DFT results

Rb2KI3 (P-3m1, #164) was studied in PBEsol, where its elastic constant C13 equals 9.42 GPa, its elastic constant C33 equals 15.46 GPa, its elastic constant C44 equals 9.32 GPa, its Poisson's ratio (Hill average) equals 0.291, its longitudinal speed of sound in a polycrystal equals 2.314 km/s and its transverse speed of sound in a polycrystal equals 1.256 km/s. Within PBEsol, Hf2SnN (R-3m, #166) is found to have an elastic constant C13 of 107.7 GPa, an elastic constant C33 of 249.2 GPa, an elastic constant C44 of 26.21 GPa, a Poisson's ratio (Hill average) of 0.361, a longitudinal speed of sound in a polycrystal of 4.208 km/s and a transverse speed of sound in a polycrystal of 1.965 km/s. Within PBEsol, ordered Hg0.5Zn0.5S (P3m1, #156) is found to have an elastic constant C13 of 47.88 GPa, an elastic constant C33 of 127.9 GPa, an elastic constant C44 of 19.80 GPa, a Poisson's ratio (Hill average) of 0.349, a longitudinal speed of sound in a polycrystal of 3.947 km/s and a transverse speed of sound in a polycrystal of 1.901 km/s. Within PBEsol, CaNi2Sn2O7 (I4/mmm, #139) (remark: not the ground state) is found to have an elastic constant C13 of 86.24 GPa, an elastic constant C33 of 243.8 GPa, an elastic constant C44 of 39.83 GPa, a largest spin moment on one atom of 1.466 μB, a Poisson's ratio (Hill average) of 0.333 and a longitudinal speed of sound in a polycrystal of 6.226 km/s. Within PBEsol, VFe4 (I4/mmm, #139) (remark: doubtful) is found to have an elastic constant C13 of 150.9 GPa, an elastic constant C33 of 318.8 GPa, an elastic constant C44 of 108.6 GPa, a largest spin moment on one atom of 2.449 μB, a Poisson's ratio (Hill average) of 0.297 and a longitudinal speed of sound in a polycrystal of 6.519 km/s. HfSnPtS6 (P3m1, #156) was studied in rVV10, where its elastic constant C13 equals 17.90 GPa, its elastic constant C33 equals 36.94 GPa, its elastic constant C44 equals 11.81 GPa and its Poisson's ratio (Hill average) equals 0.249. Within HSE06, MoRuHg (I4mm) is found to have an elastic constant C13 of 121.7 GPa, an elastic constant C33 of 208.2 GPa, an elastic constant C44 of 74.54 GPa, a Poisson's ratio (Hill average) of 0.286, a longitudinal speed of sound in a polycrystal of 4.492 km/s and a transverse speed of sound in a polycrystal of 2.458 km/s. Within SG4, InAl2P2As (I-4m2, #119) is found to have an elastic constant C13 of 59.80 GPa, an elastic constant C33 of 108.2 GPa, an elastic constant C44 of 49.13 GPa, a Poisson's ratio (Hill average) of 0.289, a Vickers hardness (empirical estimate) of 5.661 GPa and a longitudinal speed of sound in a polycrystal of 5.819 km/s. Within PBEsol+D4, ordered Cs0.5Rb0.5H (R3m, #160) is found to have an elastic constant C13 of 4.64 GPa, an elastic constant C33 of 30.46 GPa, an elastic constant C44 of 8.10 GPa, a Poisson's ratio (Hill average) of 0.230, a longitudinal speed of sound in a polycrystal of 2.559 km/s and a transverse speed of sound in a polycrystal of 1.516 km/s. YTiIr2 (P4/mmm, #123) was studied in PBEsol, where its elastic constant C13 equals 135.5 GPa, its elastic constant C33 equals 317.1 GPa, its elastic constant C44 equals 64.41 GPa, its Drude plasma energy (mean over directions) equals 4.606 eV, its Drude plasma energy (in the basal plane) equals 4.385 eV and its Drude plasma energy (along c) equals 5.018 eV. Within PBEsol, YAgS2 (P-421m, #113) is found to have an elastic constant C13 of 51.13 GPa, an elastic constant C33 of 95.20 GPa, an elastic constant C44 of 32.36 GPa, a Poisson's ratio (Hill average) of 0.299, a longitudinal speed of sound in a polycrystal of 4.715 km/s and a transverse speed of sound in a polycrystal of 2.525 km/s. TaNiGa (P-6m2) was studied in PBEsol, where its elastic constant C13 equals 128.8 GPa, its elastic constant C33 equals 310.3 GPa, its elastic constant C44 equals 89.39 GPa, its Poisson's ratio (Hill average) equals 0.296, its longitudinal speed of sound in a polycrystal equals 5.166 km/s and its transverse speed of sound in a polycrystal equals 2.781 km/s. Within PBEsol, MgNbCo2 (P4/mmm, #123) is found to have an elastic constant C13 of 78.20 GPa, an elastic constant C33 of 144.1 GPa, an elastic constant C44 of 63.07 GPa, a largest spin moment on one atom of 0.378 μB, a Poisson's ratio (Hill average) of 0.292 and a longitudinal speed of sound in a polycrystal of 5.423 km/s. Within PBEsol, Sc2GeC (R3m, #160) is found to have an elastic constant C13 of 42.86 GPa, an elastic constant C33 of 225.7 GPa, an elastic constant C44 of 52.55 GPa, a Poisson's ratio (Hill average) of 0.241, a longitudinal speed of sound in a polycrystal of 6.575 km/s and a transverse speed of sound in a polycrystal of 3.841 km/s. RbTlBa2Cl6 (R3) was studied in PBEsol, where its elastic constant C13 equals 14.65 GPa, its elastic constant C33 equals 17.08 GPa, its elastic constant C44 equals 6.18 GPa, its Poisson's ratio (Hill average) equals 0.373, its longitudinal speed of sound in a polycrystal equals 2.655 km/s and its transverse speed of sound in a polycrystal equals 1.196 km/s. YCd2AsO6 (R3, #146) was studied in PBEsol, where its elastic constant C13 equals 111.2 GPa, its elastic constant C33 equals 174.7 GPa, its elastic constant C44 equals 77.51 GPa, its Poisson's ratio (Hill average) equals 0.304, its longitudinal speed of sound in a polycrystal equals 6.156 km/s and its transverse speed of sound in a polycrystal equals 3.268 km/s. Within PBEsol, PoAlGaSe4 (I-4, #82) is found to have an elastic constant C13 of 11.55 GPa, an elastic constant C33 of 81.79 GPa, an elastic constant C44 of 18.39 GPa, a Poisson's ratio (Hill average) of 0.149, a longitudinal speed of sound in a polycrystal of 2.947 km/s and a transverse speed of sound in a polycrystal of 1.893 km/s. CaYS2 (R-3m) was studied in PBEsol, where its elastic constant C13 equals 55.98 GPa, its elastic constant C33 equals 127.6 GPa, its elastic constant C44 equals 69.35 GPa, its Drude plasma energy (mean over directions) equals 4.810 eV, its Drude plasma energy (in the basal plane) equals 5.149 eV and its Drude plasma energy (along c) equals 4.050 eV. Within PBEsol, VS (P-6m2) is found to have an elastic constant C13 of 105.1 GPa, an elastic constant C33 of 445.4 GPa, an elastic constant C44 of 146.9 GPa, a Poisson's ratio (Hill average) of 0.214, a longitudinal speed of sound in a polycrystal of 8.207 km/s and a transverse speed of sound in a polycrystal of 4.950 km/s. RbCsTe (P4/nmm) was studied in PBEsol, where its elastic constant C13 equals 7.54 GPa, its elastic constant C33 equals 28.13 GPa, its elastic constant C44 equals 4.00 GPa, its Poisson's ratio (Hill average) equals 0.298, its longitudinal speed of sound in a polycrystal equals 2.081 km/s and its transverse speed of sound in a polycrystal equals 1.115 km/s. ordered ScSi0.5Ge0.5Te3 (R3, #146) was studied in HSE06+D3(BJ), where its elastic constant C13 equals 15.44 GPa, its elastic constant C33 equals 44.52 GPa, its elastic constant C44 equals 18.65 GPa and its Poisson's ratio (Hill average) equals 0.216. Within PBEsol, MoRuNi2 (I4/mmm) is found to have an elastic constant C13 of 209.9 GPa, an elastic constant C33 of 378.1 GPa, an elastic constant C44 of 167.8 GPa, a Drude plasma energy (mean over directions) of 5.160 eV, a Drude plasma energy (in the basal plane) of 5.251 eV and a Drude plasma energy (along c) of 4.974 eV. Sc2AsSe (P4/mmm) was studied in LDA, where its elastic constant C13 equals 27.63 GPa, its elastic constant C33 equals 248.9 GPa, its elastic constant C44 equals 44.27 GPa, its Poisson's ratio (Hill average) equals 0.241, its longitudinal speed of sound in a polycrystal equals 5.885 km/s and its transverse speed of sound in a polycrystal equals 3.439 km/s. Within r²SCAN, CsK2OCl (P4/mbm) is found to have an elastic constant C13 of 9.31 GPa, an elastic constant C33 of 45.25 GPa, an elastic constant C44 of 8.01 GPa, a Poisson's ratio (Hill average) of 0.267, a longitudinal speed of sound in a polycrystal of 3.433 km/s and a transverse speed of sound in a polycrystal of 1.935 km/s.